Calculations on the etch reaction SrF2(s) + NH3(g) → SrF(NH2)(g) + HF(g) of SrF2 bulk in Fm-3m with HSE06-D3(BJ)//r2SCAN+rVV10 (remark: only r2SCAN+rVV10 has a lab check's verdict) yield a ΔE_overall per atom removed of 6.20 eV.